H interstitial close to the Ge(001)/HfO₂ interface, 1.2 Å into the Ge from interface 2, the lower (001) face of Ge against HfO2, bonded to 1 O at charge +1, bonded to 1 O at charge -1, Fermi level at the VBM of Ge, against H2 molecules | HSE06 (remark: one site in one model; includes a wider rearrangement of the stack; not checked against measurements) | defect formation energy in charge state 0 0.71 eV
α-cristobalite SiO2(101) with 4.9 F per nm², C atom (bonded to 2 H, N and C; C-N 1.46 Å, C-C 1.53 Å; one of 3 alike) of intact adsorbed Hf(NEtMe)4, coverage 0.61 per nm² | HSE06 ΔSCF on r²SCAN+rVV10 geometries (remark: its lab check passed, but had no case like this) | C 1s core ionization energy (relative to the vacuum level of the surface with no adsorbate, calibrated using one experimental peak) 291.37 eV